Calculated properties

monoclinic (P21/c) Hf0.5Zr0.5O2 with N on 1.56% of the anion sites and F on 1.56% of the anion sites, stress-free, Hf16Zr16O62NF SQS supercell, one configuration
functional: r2SCAN+rVV10
average AIM (Bader) charge of Hf: 2.72 e
average AIM (Bader) charge of Zr: 2.68 e
average AIM (Bader) charge of O: -1.35 e
average AIM (Bader) charge of N: -1.71 e
average AIM (Bader) charge of F: -0.81 e

Hf0.5Zr0.5O2 (monoclinic, P21/c), Hf16Zr16O64 SQS supercell, one configuration, matched to the polar phase's (001) plane at -1% biaxial strain, own lowest-energy orientation
functional: r2SCAN+rVV10
average AIM (Bader) charge of Hf: 2.72 e
average AIM (Bader) charge of Zr: 2.68 e
average AIM (Bader) charge of O: -1.35 e